Task: estimate the r2SCAN meta-GGA result for Pd4RbS2 (space group Cmmm).
Answer: bulk modulus 54 GPa

Task: estimate the AMSET without the carriers' screening of phonons (r²SCAN's bands fitted to HSE06's, with spin-orbit coupling) result for ordered Mg0.5Cd0.5SiP2 (space group I-4).
Answer: n-type carrier mobility at 600 K computed with AMSET 95 cm2/V·s, (S²σ)_max (n-type, T = 600 K, AMSET) 21.7 μW/(cm K²), thermoelectric power from AMSET for 10¹⁹ electrons/cm³ at 600 K -274 μV K⁻¹, maximum n-type thermoelectric figure of merit at 600 K for an assumed κL 0.46, AMSET-calculated n-type mobility at 600 K along the axis with the second-highest mobility 106 cm2/V·s and Fröhlich scattering rate for electrons in the pristine material at 600 K 43.9 per ps

Task: estimate the r2SCAN meta-GGA result for La4ZrN5 (space group C2/m).
Answer: formation energy from the elements -1.60 eV per atom

Q: What does Boltzmann equation in the hybrid HSE06, with Mg's mass set to 112.4 give for BeMgSe2 (space group I-42d) (temperature: 300, mass of: Mg, mass: 112.4)?
A: The relative coherence contribution to the lattice thermal conductivity at 300 K (BTE, HSE06, mass of one element modified) is 1.00 %, the HSE06-BTE ratio of four-phonon to total scattering for heat-conducting modes at T = 300 K, with the mass of one atomic species altered is 6.0 %, the κL-weighted median phonon MFP at 300 K (HSE06 BTE, one element's atomic mass modified) is 136.2 nm, the a-axis lattice thermal conductivity at 300 K (BTE, HSE06, atomic mass of one element modified) is 9.35 W/m·K, the HSE06 phonon thermal conductivity in the b direction at 300 K from Boltzmann transport theory with one element's mass artificially altered is 9.35 W/m·K and the HSE06 phonon thermal conductivity in the c direction at 300 K from the Boltzmann transport equation with the mass of one atomic species changed is 8.09 W/m·K.